Calculated properties

G0W0@r²SCAN, before the exciton run on SrAl2SiO3N2 (space group P212121) finished: calculated E_g (G0W0, no excitonic correction) = 6.31 eV
G0W0@r²SCAN, before the exciton run on monoclinic Li₄SeO₅ (space group C2/c) finished: calculated E_g (G0W0, no excitonic correction) = 6.47 eV
G0W0@r²SCAN, before the exciton run on monoclinic Li₆Ti₂O₇ (space group C2/c) finished: calculated E_g (G0W0, no excitonic correction) = 5.42 eV
G0W0@r²SCAN, before the exciton run on orthorhombic C₆H₇O₂N₃ (space group P2₁2₁2₁) finished: calculated E_g (G0W0, no excitonic correction) = 3.07 eV
G0W0@r²SCAN, before the exciton run on orthorhombic YAlO₃ (yttrium orthoaluminate) (space group Pnma) finished: calculated E_g (G0W0, no excitonic correction) = 8.37 eV
G0W0@r²SCAN, before the exciton run on monoclinic Al₄SnO₈ (space group C2/m) finished: calculated E_g (G0W0, no excitonic correction) = 6.71 eV
G0W0@r²SCAN, before the exciton run on tetragonal YAgTe₂ (space group P-42₁m) finished: calculated E_g (G0W0, no excitonic correction) = 1.70 eV
G0W0@r²SCAN, before the exciton run on monoclinic Sn₂O₃ (tin sesquioxide) (space group P2₁/c) finished: calculated E_g (G0W0, no excitonic correction) = 3.28 eV
G0W0@r²SCAN, before the exciton run on BaCdS2 (space group Pnma) finished: calculated E_g (G0W0, no excitonic correction) = 3.04 eV
G0W0@r²SCAN, before the exciton run on cubic BaSrMgWO₆ (space group F-43m) finished: calculated E_g (G0W0, no excitonic correction) = 4.83 eV
G0W0@r²SCAN, before the exciton run on rhombohedral Zn₃Al₂Te₆ (space group R3) finished: calculated E_g (G0W0, no excitonic correction) = 2.96 eV
G0W0@r²SCAN, before the exciton run on triclinic C₁₃H₉N₅Cl₂ (space group P-1) finished: calculated E_g (G0W0, no excitonic correction) = 5.53 eV
G0W0@r²SCAN, before the exciton run on tetragonal Zn₄BeS₅ (space group I-4) finished: calculated E_g (G0W0, no excitonic correction) = 4.23 eV
G0W0@r²SCAN, before the exciton run on tetragonal Mg₂HgZnSe₄ (space group I-42m) finished: calculated E_g (G0W0, no excitonic correction) = 2.55 eV
G0W0@r²SCAN, before the exciton run on tetragonal ZnBeTe₂ (space group I-42d) finished: calculated E_g (G0W0, no excitonic correction) = 3.16 eV
G0W0@r²SCAN, before the exciton run on BeAl2SiN4 (space group Pmn21) finished: calculated E_g (G0W0, no excitonic correction) = 7.25 eV
G0W0@r²SCAN, before the exciton run on monoclinic Ba₃Sr₄O₇ (space group C2/m) finished: calculated E_g (G0W0, no excitonic correction) = 4.77 eV
G0W0@r²SCAN, before the exciton run on triclinic BaGa₂GeSe₆ (BGGSe) (space group P1) finished: calculated E_g (G0W0, no excitonic correction) = 3.28 eV
G0W0@r²SCAN, before the exciton run on Mg2HgZn2Se5 (space group I-4m2) finished: calculated E_g (G0W0, no excitonic correction) = 2.23 eV
G0W0@r²SCAN, before the exciton run on tetragonal Y₂WO₆ (yttrium oxytungstate) (space group I-42m) finished: calculated E_g (G0W0, no excitonic correction) = 6.48 eV
G0W0@r²SCAN, before the exciton run on Li2B2Se5 (space group Cmcm) finished: calculated E_g (G0W0, no excitonic correction) = 3.48 eV
G0W0@r²SCAN, before the exciton run on monoclinic KLiSi₂O₅ (space group P2₁) finished: calculated E_g (G0W0, no excitonic correction) = 8.33 eV
G0W0@r²SCAN, before the exciton run on RbAlBr6 (space group P1) finished: calculated E_g (G0W0, no excitonic correction) = 4.67 eV